Simulation summary

formula	space group	system	theory	remark	energy stored in the relaxed damage [eV]
hexagonal GaN	P63mc	N primary knock-on atom (PKA), wurtzite structure, bonded to 4 Ga, 192-atom cell at 0 K, kicked along [0.11 0.08 -0.19 -1], 10° from pointing at a bonded neighbour, on a line that passes 0.3 Å from the Ga atom 1.9 Å ahead, one trajectory after a recoil of 32.6 eV	PBEsol on r2SCAN geometries	not checked against measurements	7.40